Computed values

[DFT (r2SCAN)] Ga4Ag4Ba3 (Immm): volume per atom = 26.8 Å³ per atom